DFT results

Formula; System; Functional; Remark; Result
TiSi2O6 glass; one H2 molecule, lowest-energy site in one cell, centered 2.84 Å from the nearest atom of the pristine glass, shortest contact H–O 2.82 Å; rev-vdW-DF2 on r2SCAN+rVV10 geometries; "not checked against measurements; a learned potential made the glass; bonds of the glass change; counted from a lower form of the glass"; solution energy (relative to the free gas, negative if bound) -0.14 eV
cleavage of the HfF4–AsH3 bond in gas-phase HfF4(AsH3); -; B2GP-PLYP-D3(BJ)//ωB97X-D3(BJ); not checked against measurements; bond strength (BDE, 0 K) 0.43 eV
amorphous sp²-bonded BN; one Ne atom, at one cell's bottleneck, in a ring of 7 B and 7 N atoms, centred 1.63 Å from the nearest atom of the undisturbed glass, closest contact Ne to N 2.33 Å, at the transition state; r2SCAN+rVV10; "the glass is a bond-switching model; bonds of the glass change"; "harmonic vibrational frequency of the guest's highest mode with the glass atoms frozen 390 1/cm; guest harm. vib. freq. (2nd highest, glass fixed) 210 1/cm"
alpha-quartz silicon(IV) oxide; substitutional C on the Si site paired with a native O interstitial (C_Si–O_i), charge 0, C1 symmetry, local vibrational mode: the 4th highest of 5, in a phonon gap; r2SCAN meta-GGA; -; fractional contribution to the kinetic energy of the mode from one oxygen atom located 1.39 Å from the defect carbon 0.03